Computed values

r²SCAN gives orthorhombic strontium silver tin sulfide SrAg2SnS4 (I222) a highest phonon frequency of 371 cm-1, a highest longitudinal phonon frequency at gamma of 371 cm-1, a mean phonon frequency of 157 cm-1, a Debye temperature of the mean phonon frequency of 301 K, a widest phonon gap of 54 cm-1 and a zero point energy of 29.2 meV/atom.
r²SCAN predicts that tetragonal gadolinium cobalt silicide GdCoSi (P4/nmm) (remark: without LO-TO splitting) has a top optical phonon of 370 cm⁻¹.